{"compound": "orthorhombic Si₂Ge₃C", "space_group": "Imm2, orthorhombic", "method": "MS-B86bl", "computed band gap [eV]": 0.0}
{"compound": "monoclinic Al₂GaInP₄", "space_group": "Cm, monoclinic", "method": "HSE06", "computed band gap [eV]": 2.2}
{"compound": "rhombohedral IrKS₂", "space_group": "R3m, rhombohedral", "system": "+3% uniaxial strain along [0001]", "method": "evGW@r2SCAN", "computed band gap [eV]": 2.3}
{"compound": "rhombohedral PbZnF₆", "space_group": "R3̄, rhombohedral", "method": "QSGW", "computed band gap [eV]": 5.6}
{"compound": "tetragonal Ag₂SrS₂", "space_group": "I4₁/amd, tetragonal", "system": "+2% uniaxial strain along [110], other dimensions held", "method": "LAK", "computed band gap [eV]": 2.7}
{"compound": "RbBiSeTe", "space_group": "R3m", "system": "on the lattice of RbBiSTe", "method": "DD-RSH-CAM", "computed band gap [eV]": 1.9}
{"compound": "Al2CO", "space_group": "P-4m2", "system": "+4.5% biaxial strain in the (001) plane", "method": "revM11", "computed band gap [eV]": 7.9}
{"compound": "rhombohedral CsBrF₂", "space_group": "R3̄m, rhombohedral", "method": "evGW0@r2SCAN", "computed band gap [eV]": 7.4}
{"compound": "trigonal AlGa₂N₂As", "space_group": "P3m1, trigonal", "system": "at 2 GPa", "method": "r2SCAN", "computed band gap [eV]": 0.0}
{"compound": "monoclinic Mg₃RbCsSiAs₄", "space_group": "P2, monoclinic", "system": "+1.5% shear strain between [010] and [100]", "method": "HSE06", "computed band gap [eV]": 1.7}
{"compound": "tetragonal AlAgGeS₄", "space_group": "I4̄, tetragonal", "method": "HSE06", "computed band gap [eV]": 3.4}
{"compound": "orthorhombic tantalum pentoxide (Ta₂O₅)", "space_group": "Cmmm, orthorhombic", "system": "at 3 GPa", "method": "HSE06", "computed band gap [eV]": 3.6, "measured": "Ta2O5 (phase not stated) at ambient pressure: band gap 3.9 eV"}
{"compound": "rhombohedral Sc₂CuO", "space_group": "R3m, rhombohedral", "system": "+1.5% biaxial strain in the (0001) plane", "method": "HSE06", "computed band gap [eV]": 0.0}
{"compound": "tetragonal RuAlAs", "space_group": "P4/nmm, tetragonal", "method": "r2SCAN+SOC", "computed band gap [eV]": 0.0}
{"compound": "rhombohedral Li₂RbSbBr₆", "space_group": "R3̄, rhombohedral", "method": "HSE06", "computed band gap [eV]": 3.7}
{"compound": "cubic RhMoVTa", "space_group": "F4̄3m, cubic", "method": "PBEsol", "computed band gap [eV]": 0.0}
{"compound": "rhombohedral GaSrB₂O₆", "space_group": "R3̄, rhombohedral", "system": "+1% biaxial strain in the (0001) plane", "method": "HSE06", "computed band gap [eV]": 0.0}
{"compound": "orthorhombic Ti₂CN", "space_group": "Pmmn, orthorhombic", "method": "PBEsol", "computed band gap [eV]": 0.0}
{"compound": "cubic ordered Cs₀.₇₅Li₀.₂₅Br", "space_group": "Pm3̄m, cubic", "method": "PBEsol", "computed band gap [eV]": 3.5}
{"compound": "rhombohedral AlGa₄P₃As₂", "space_group": "R3m, rhombohedral", "system": "+1.5% biaxial strain in the (10-10) plane", "method": "HSE06", "computed band gap [eV]": 1.9}
{"compound": "monoclinic Pt₂SnHfSe₈", "space_group": "P2/m, monoclinic", "method": "r2SCAN+rVV10", "computed band gap [eV]": 0.5}
{"compound": "rhombohedral Zn₆MgSe₅Te₂", "space_group": "R3m, rhombohedral", "method": "HSE06", "computed band gap [eV]": 1.2}
{"compound": "orthorhombic Ru₃Fe₃NbTa₂Ti₃", "space_group": "Cmm2, orthorhombic", "method": "PBEsol", "computed band gap [eV]": 0.0}
{"compound": "orthorhombic PbSiGe₂", "space_group": "Pmm2, orthorhombic", "system": "on the lattice of SnSiGe2", "method": "PBEsol", "computed band gap [eV]": 0.0}